Calculated properties

Crystal, Symmetry, Case, Functional, Remark, Highest-frequency Γ mode without LO–TO splitting [1/cm]
NiAs-type PtSn, P63/mmc, +0.75% biaxial strain in the (0001) plane, PET-OMat-S (machine-learned potential), without LO-TO splitting, 183
MoCo3, P63/mmc, on the lattice of MoRh3, r²SCAN, doubtful; without LO-TO splitting, 182